Calculated properties

r2SCAN gives CaInTaO5 in C2/c, #15 an effective mass of electrons along the crystallographic b axis of 0.44 m0, an electron effective mass perpendicular to the bc plane of 0.47 m0 and a me*[001] of 0.79 m0.